{"compound": "aqueous cleavage of the Si-O bond of SiF3-OAl(OH)3⁻ (a cluster model of a silicate of Al) by acid hydrolysis with H3O⁺", "system": "3 additional explicit water molecules, 1 M etchant, associative mechanism", "method": "r2SCAN-D4/SMD//B3LYP-D4", "remark": "this method missed its lab check; includes the metal's uptake of water; the metal may hold too few waters; forms with a further bridge, which can be much lower, were left out", "ΔG(separated reactants → reactant complex) at 25 °C [kJ/mol]": -23.3, "Gibbs energy of activation for TS1 measured from the separated reactants (Si-O formation and H transfer, 25 °C) [kJ/mol]": 9.2, "ΔG(INT1, adduct) at 25 °C relative to separated reactants [kJ/mol]": -12.6, "G(TS2) − G(separated reactants) for H transfer at 25 °C [kJ/mol]": 5.1, "G(INT2, adduct) − G(separated reactants) at 25 °C [kJ/mol]": -5.0, "Gibbs free energy of TS3 (Si-O bond cleavage) relative to the separated reactants at 25 °C [kJ/mol]": 19.3}